Simulation summary

We ran r²SCAN+rVV10 on EtOH adsorbed on fluorinated monoclinic ZrO2(-111), with 18.0 F per nm² (adsorbed without dissociation, 0.75/nm²) (remark: the surface is metastable, as it has a lower form; a bond of the surface opens) and found that its shortest bond from adsorbate O to surface Zr is 2.26 Å, its shortest hydrogen bond (O-H···F, from the adsorbate's H to the acceptor) is 1.64 Å, its largest change in C-O bond length on adsorption is 0.041 Å, its largest change in O-H bond length on adsorption is 0.020 Å and its largest change in C-H bond length on adsorption is -0.013 Å.